Computed values

Formula, Symmetry, System, expt., Theory, Remark, Result
Be2CuGaSe4, I-42m, "Mg(Cu), site fraction 1/4", -, PBEsol, -, calculated largest energy gap near the Fermi level 1.283 eV; calculated occupied-unoccupied gap 0.000 eV
NaMgIrH6, F-43m, "Ca(Mg), site fraction 1/4", -, r²SCAN+rVV10, -, calculated largest energy gap near the Fermi level 3.838 eV; calculated occupied-unoccupied gap 3.838 eV
AgFeI4, I-4, -, -, HSE06, not the ground state; doubtful, calculated largest energy gap near the Fermi level 1.688 eV; calculated occupied-unoccupied gap 1.688 eV
α-cristobalite germanium dioxide, -, "W(Ge), site fraction 1/8", "undoped GeO2 (rutile, P42/mnm): band gap 4.6 eV", HSE12, -, calculated largest energy gap near the Fermi level 3.667 eV; calculated occupied-unoccupied gap 1.818 eV; total spin magnetic moment of the cell 2 μB; highest spin magnetic moment among all atomic sites 1.512 μB